O(2×2)/Ru(0001) surface with hcp-site O at 1/4 ML coverage, surface Ru atom (bonded to 9 Ru, and to N of the adsorbate; 1.2 Å below the adsorbate-free surface's top heavy atom) beside reacted NF3 (split into FN (on Ru) and 2 × F (on Ru)), coverage 0.99 per nm²; RPBE ΔSCF on r²SCAN+rVV10 geometries (remark: its lab check passed, but had no case like this; other products may be lower); Ru 3d5/2 core-level binding energy (CLBE, Fermi-level reference, aligned to one measured peak) 279.69 eV; Ru 3d5/2 binding energy shift relative to the substrate peak -0.30 eV
bare, unpassivated (110) RuAl, surface Ru atom (bonded to H, 6 Al and 4 Ru; level with the adsorbate-free surface's top heavy atom; one of 2 alike) beside reacted AsH3 (split into AsH (on Al and Ru) and 2 × H (on Ru)), coverage 1.00 per nm²; r²SCAN ΔSCF on r²SCAN+rVV10 geometries (remark: its lab check passed, but had no case like this; its calibration, in a metal, may not carry over; other products may be lower); Ru 3d5/2 core-level binding energy (CLBE, Fermi-level reference, aligned to one measured peak) 278.65 eV